Simulation summary

Formula  Space group  Case  Theory  Result
ordered Sn₀.₅Ge₀.₂₅Si₀.₂₅  #25  substitutional As on the Sn site (next to 2 Ge and 2 Sn), 25% As doping  DFT-PBE  electronic density of states near the Fermi level (within about 0.4 eV) 0.333 states/eV per atom
YScB₄  #47  -  DFT-PBEsol  volume 11 Å³ per atom